Computed values

- orthorhombic K$_2$NaOsO$_6$ (Imm2): r2SCAN meta-GGA density ρ 4.45 g/cc, energy above the convex hull of competing phases 42 meV atom⁻¹, E$_{coh}$ 4.21 eV/atom
- monoclinic YFe$_2$O$_4$ (C2/m): r2SCAN+U heat of formation -2.42 eV/atom
- rhombohedral BaZr(BO$_3$)$_2$ (R$\bar{3}$m): r2SCANh heat of formation -3.20 eV/atom
- rhombohedral Ta$_3$Nb$_3$Sn$_2$ (R$\bar{3}$): DFT (PBE) density ρ 11.68 g/cc, electronic DOS g(E$_F$) 1.48 per eV per atom
- cubic CuVO$_3$ (Im$\bar{3}$): r2SCAN meta-GGA magnetization M 0.00 μB per atom
- rhombohedral TlLuO$_2$ (R$\bar{3}$m): r2SCANh calculated direct band gap 2.19 eV, density ρ 10.62 g/cc
- tetragonal BaNiSi$_2$O$_6$ (I4/mmm): r2SCAN+U calculated direct band gap 2.37 eV
- orthorhombic OsSbAs (Pmn2$_1$): r2SCAN meta-GGA heat of formation -0.15 eV/atom
- cubic ScCoBi (F$\bar{4}$3m): r2SCAN meta-GGA density ρ 8.52 g/cc, E$_{coh}$ 4.02 eV/atom, electronic DOS g(E$_F$) 0.86 per eV per atom
- orthorhombic ZrGeTe$_3$ (Pnma): HSE06 hybrid DFT calculated direct band gap 0.42 eV
- cubic Ba$_3$InO$_4$Cl (P$\bar{4}$3m): r2SCANh V/N 22.5 Å³/atom
- triclinic WTe$_2$Cl$_6$ (P$\bar{1}$): r2SCAN+U+rVV10 (remark: the magnetic order is undecided) magnetization M 0.00 μB per atom
- AlPO4 (P21): DD-r2SCANH difference between the lowest direct and fundamental band gaps (E$_{dir}$ − E$_g$) in DD-r2SCANH 0.01 eV
- orthorhombic B$_3$O$_4$Cl (Fdd2): DFT (PBE) density ρ 1.80 g/cc, energy above the convex hull of competing phases 6 meV atom⁻¹, E$_{coh}$ 6.22 eV/atom
- Cs2CoS2 (Ibam): DFT (PBE) magnetization M 0.00 μB per atom
- cubic Dy$_4$Rh$_7$Sn$_6$ (Im$\bar{3}$m): r2SCAN meta-GGA (remark: 4f moments left out) magnetization M 0.00 μB per atom
- rhombohedral Mg$_2$AlNbO$_6$ (R3): DFT (PBE) density ρ 4.19 g/cc, energy above the convex hull of competing phases 43 meV atom⁻¹, E$_{coh}$ 5.98 eV/atom
- monoclinic LiMgAlH$_6$ (P2$_1$): r2SCAN meta-GGA V/N 8.8 Å³/atom
- hexagonal MgTeO$_3$ (P6$_3$mc): r2SCAN+rVV10 magnetization M 0.00 μB per atom
- monoclinic CeMo$_2$O$_7$ (P2$_1$/m): r2SCAN+U largest local moment 0.93 μB, net magnetization 0.00 T, energy by which FM order is favored over the best competing order -17.5 meV per magnetic atom
- monoclinic Li$_3$TlO$_3$ (P2$_1$/c): HSEsol V/N 10.0 Å³/atom
- tetragonal K$_4$CuO$_4$ (I4/m): r2SCAN meta-GGA heat of formation -1.13 eV/atom
- MoCo2Be20 (Fd-3m): r2SCAN meta-GGA heat of formation -0.12 eV/atom
- triclinic Li$_2$CuAuO$_4$ (P$\bar{1}$): r2SCAN meta-GGA density ρ 6.59 g/cc, energy above the convex hull of competing phases 53 meV atom⁻¹, E$_{coh}$ 3.83 eV/atom